We ran rVV10 on Sc replacing Ge in GeBi₂Te₄ (space group R3̄m) (1 in 4) and found that its calculated maximum bandgap in the neighbourhood of the Fermi energy is 0.645 eV and its calculated energy gap between occupied and unoccupied states is 0.000 eV. In experiments on undoped GeBi2Te4 (R-3m), the band gap is 0.18 eV.

When Sn replacing Al (next to 2 As and 2 P) in Al₂GaP₂As (space group Imm2) (1 in 10) is calculated with DFT (PBEsol), the calculated maximum bandgap in the neighbourhood of the Fermi energy is 1.280 eV and the calculated energy gap between occupied and unoccupied states is 0.000 eV.

When B substituting for Pt in 1T-PtS2 (space group P-3m1) (1 in 9) is calculated with hybrid DFT (HSE06), the calculated maximum bandgap in the neighbourhood of the Fermi energy is 0.776 eV and the calculated energy gap between occupied and unoccupied states is 0.000 eV. Experimentally, undoped PtS2 (P-3m1) has a band gap of 0.95 eV (layer-type structure).

We ran N12-SX on Se replacing C (site 3 of 3) in AgC₄N₃ (space group Cm) (1 in 16) and found that its calculated maximum bandgap in the neighbourhood of the Fermi energy is 1.804 eV and its calculated energy gap between occupied and unoccupied states is 1.757 eV.

We ran HISS on Zn3N2 (space group Ia-3) and found that its calculated maximum bandgap in the neighbourhood of the Fermi energy is 1.659 eV and its calculated energy gap between occupied and unoccupied states is 1.659 eV. Experiment gives Zn3N2 (anti-bixbyite, Ia-3) an optical gap of 1.49 eV (direct; sputtered polycrystalline film with about 5 at.% oxygen, Tauc plot).

When As replacing S (5-fold site) in LaAuS₂ (space group Pbcm) (1 in 16) is calculated with DFT (r2SCAN), the calculated maximum bandgap in the neighbourhood of the Fermi energy is 0.741 eV and the calculated energy gap between occupied and unoccupied states is 0.116 eV.

We ran DD-r2SCANH on Re replacing In in InGaZnO₄ (space group R3m) (1 in 4) (remark: doubtful: the moment doesn't fit the electron count, so bands are partly filled on this k-mesh) and found that its calculated maximum bandgap in the neighbourhood of the Fermi energy is 1.257 eV, its calculated energy gap between occupied and unoccupied states is 0.000 eV, its total magnetization of the cell is 2.5 Bohr magnetons and its maximum spin magnetic moment on a single atom is 2.399 Bohr magnetons. Experiment gives undoped InGaZnO4 (R-3m) a band gap of 3.5 eV (single crystal).

When a neutral Sn vacancy in SnGeSi2O8 (space group P-4) (48-atom cell) is calculated with hybrid DFT (HSE06), the calculated maximum bandgap in the neighbourhood of the Fermi energy is 4.175 eV and the calculated energy gap between occupied and unoccupied states is 4.175 eV.

When a neutral O interstitial defect in Si₇CGe₆ (space group R3) (28-atom cell) is calculated with DFT (r2SCAN) (remark: doubtful), the calculated maximum bandgap in the neighbourhood of the Fermi energy is 0.820 eV.

We ran DFT (PBEsol) on a neutral H interstitial defect in Ga₂MnWO₈ (space group Cmmm) (24-atom cell) and found that its calculated maximum bandgap in the neighbourhood of the Fermi energy is 0.281 eV and its calculated energy gap between occupied and unoccupied states is 0.210 eV.

We ran hybrid DFT (HSE06) on Al replacing Ga (site 2 of 7) in ordered In₀.₁₂₅Ga₀.₈₇₅N (space group Pm) (1 in 14) and found that its calculated maximum bandgap in the neighbourhood of the Fermi energy is 2.681 eV and its calculated energy gap between occupied and unoccupied states is 2.681 eV.

We ran hybrid DFT (HSE06) on a neutral Ca antisite on the Ba site in BaCaZnS₃ (space group Cmcm) (36-atom cell) and found that its calculated maximum bandgap in the neighbourhood of the Fermi energy is 3.192 eV and its calculated energy gap between occupied and unoccupied states is 3.192 eV.

When S substituting for Br in Zn2PBr (space group P-4m2) (1 in 8) is calculated with r2SCAN+D4, the calculated maximum bandgap in the neighbourhood of the Fermi energy is 1.848 eV and the calculated energy gap between occupied and unoccupied states is 0.000 eV.

We ran r2SCAN+rVV10 on a neutral H vacancy in Li2SrAsH (space group Cmcm) (40-atom cell) and found that its calculated maximum bandgap in the neighbourhood of the Fermi energy is 0.960 eV and its calculated energy gap between occupied and unoccupied states is 0.960 eV.

We ran DD-r2SCANH on La3CdAlS7 (space group P63) and found that its calculated maximum bandgap in the neighbourhood of the Fermi energy is 3.687 eV and its calculated energy gap between occupied and unoccupied states is 3.687 eV.

We ran SOGGA11-X on Se substituting for Cl in Cs2TlRhCl6 (space group Fm-3m) (1 in 24) (remark: doubtful) and found that its calculated maximum bandgap in the neighbourhood of the Fermi energy is 3.232 eV and its calculated energy gap between occupied and unoccupied states is 3.232 eV.

We ran PBEsol+D3 on CdZn7O8 (space group P3m1) and found that its calculated maximum bandgap in the neighbourhood of the Fermi energy is 0.272 eV and its calculated energy gap between occupied and unoccupied states is 0.272 eV.

We ran RS-DDH on Sc replacing Y in YGaAl₆N₈ (space group P4̄2m) (1 in 4) and found that its calculated maximum bandgap in the neighbourhood of the Fermi energy is 4.343 eV and its calculated energy gap between occupied and unoccupied states is 4.343 eV.

We ran hybrid DFT (HSE06) on a neutral Zn vacancy (site 2 of 4) in ordered Mg₀.₅Zn₀.₅S₀.₈₇₅Se₀.₁₂₅ (space group P3m1) (48-atom cell) and found that its calculated maximum bandgap in the neighbourhood of the Fermi energy is 2.675 eV, its calculated energy gap between occupied and unoccupied states is 0.053 eV, its total magnetization of the cell is 2 Bohr magnetons and its maximum spin magnetic moment on a single atom is 0.373 Bohr magnetons.

We ran DD-r2SCANH on a neutral Al vacancy (site 3 of 5) in ordered Ga₀.₁₂₅Al₀.₈₇₅N (space group Amm2) (48-atom cell) (remark: doubtful: a hybrid seldom loses a moment, so this one has probably kept a false state from its start) and found that its calculated maximum bandgap in the neighbourhood of the Fermi energy is 3.189 eV, its calculated energy gap between occupied and unoccupied states is 0.000 eV, its total magnetization of the cell is 0.000 Bohr magnetons and its maximum spin magnetic moment on a single atom is 0.511 Bohr magnetons.

We ran hybrid DFT (HSE06) on AgHg₂BSe₄ (space group I4̄) and found that its calculated maximum bandgap in the neighbourhood of the Fermi energy is 0.633 eV and its calculated energy gap between occupied and unoccupied states is 0.633 eV.

We ran DFT (PBEsol) on Cr substituting for Nb in KNbO3 (space group P4mm) (16.7% Cr) (remark: doubtful) and found that its calculated maximum bandgap in the neighbourhood of the Fermi energy is 0.595 eV.

When Nb replacing Hf (site 2 of 3) in ordered Hf₀.₇₅Zr₀.₂₅S₁.₇₅Se₀.₂₅ (space group Pm) (1 in 6) is calculated with r2SCANh (remark: doubtful), the calculated maximum bandgap in the neighbourhood of the Fermi energy is 0.334 eV, the total magnetization of the cell is 1 Bohr magnetons and the maximum spin magnetic moment on a single atom is 0.644 Bohr magnetons.

When S replacing P (next to 2 Cu and 2 Si) in CuSi₂P₃ (space group Cm) (1 in 15) is calculated with hybrid DFT (HSE06), the calculated maximum bandgap in the neighbourhood of the Fermi energy is 0.442 eV and the calculated energy gap between occupied and unoccupied states is 0.000 eV.